Compound & System & Method & Remark & In 3d5/2 core ionization energy (relative to the vacuum level of the surface with no adsorbate, calibrated using one experimental peak) [eV] \\
\hline
bare bixbyite In2O3(111) & surface In atom (bonded to 5 O, and to O of the adsorbate; 0.9 Å below the adsorbate-free surface's top heavy atom; one of 2 alike) beside reacted HCOOH (split into CHO2 (on In) and H (on O)), coverage 0.56 per nm² & HSE06 ΔSCF on r²SCAN+rVV10 geometries & its calibration, in a metal, may not carry over; other products may be lower & 449.58 \\